DFT results

Al5As3Ga2P4 (space group R3m, no. 160) was studied in LDA, where its hole conductivity effective mass (directional harmonic mean) equals 0.254 mₑ.
Zn2PbGeP4 (space group I-4) was studied in r²SCAN, where its hole conductivity effective mass (directional harmonic mean) equals 0.144 mₑ, its highest Γ-point phonon frequency of the simulation cell equals 361.5 cm^-1 and its formation energy referenced to the I-42d phases of ZnGeP2 and ZnPbP2 equals 12.51 meV per atom.
Within r²SCAN, Sr2TiO4 (strontium orthotitanate) (space group Pbam, no. 55) is found to have a hole conductivity effective mass (directional harmonic mean) of 1.236 mₑ.
Within r2SCAN+rVV10, AlGaSSe2 (space group Cc, no. 9) is found to have a hole conductivity effective mass (directional harmonic mean) of 0.623 mₑ.
Within SG4, Br4Cl2CsHfLi (space group C2, no. 5) (remark: doubtful) is found to have a hole conductivity effective mass (directional harmonic mean) of 6.072 mₑ.
GaIn2N5Y2 (space group R-3m, no. 166) was studied in r²SCAN, where its hole conductivity effective mass (directional harmonic mean) equals 0.675 mₑ.
Within PBEsol, HgS4Se2Zn5 (space group P3m1, no. 156) is found to have a hole conductivity effective mass (directional harmonic mean) of 0.366 mₑ, a Voigt–Reuss–Hill shear modulus of 28.08 GPa, a Hill-averaged Young's modulus of 74.25 GPa, a c11 of 106.6 GPa and a c12 of 53.01 GPa.
CaF2SSr (space group I4mm, no. 107) (1/1 SL) was studied in r2SCAN+D4 (remark: doubtful), where its hole conductivity effective mass (directional harmonic mean) equals 1.023 mₑ.
Within mBJ, BaTa2O6 (barium metatantalate) (space group P-31m, no. 162) is found to have a hole conductivity effective mass (directional harmonic mean) of 1.305 mₑ.
RbKNa2Se2 (space group P4mm) was studied in PBEsol (remark: doubtful), where its hole conductivity effective mass (directional harmonic mean) equals 1.191 mₑ.
SnHgSeTe (space group P63mc) was studied in r2SCAN+rVV10, where its hole conductivity effective mass (directional harmonic mean) equals 0.312 mₑ.
Within r²SCAN, Ba2HfS2Se2 (space group I4/mmm, no. 139) (remark: doubtful) is found to have a hole conductivity effective mass (directional harmonic mean) of 0.636 mₑ.
Within HISS+SOC, PbGe3O8 (space group R-3) (remark: doubtful) is found to have a hole conductivity effective mass (directional harmonic mean) of 1.566 mₑ.
In4Al3P6Sb (space group Cm) was studied in r²SCAN, where its hole conductivity effective mass (directional harmonic mean) equals 0.262 mₑ.
Within PBEsol, Br3IInKRb2 (space group Pm, no. 6) (remark: doubtful) is found to have a hole conductivity effective mass (directional harmonic mean) of 1.712 mₑ.
Al6BGaN8 (space group F-43m, no. 216) was studied in TASK (remark: doubtful), where its hole conductivity effective mass (directional harmonic mean) equals 0.698 mₑ.